{"formula": "RbTlO2 (rubidium thallium oxide)", "sg": "R-3m", "case": "carriers: electrons, per-atom: 0.1", "xc": "DFT (PBEsol)", "superconducting temperature with 0.1 electrons per atom [K]": 5.2, "superconducting temperature by anisotropic theory with 0.1 electrons per atom [K]": 5.3, "electron-phonon coupling λ with 0.1 electrons per atom": 0.60, "logarithmic mean energy of the phonons that couple with 0.1 electrons per atom [meV]": 20.5}